DFT results

DFT (r2SCAN) predicts that hexagonal Ho5Tl3 (No. 193) (remark: 4f moments left out) has a magnetization M of 0.00 μB/atom.
r2SCAN+U predicts that rhombohedral FeNaO6RhSr (No. 146) has a magnetization M of 0.00 μB/atom.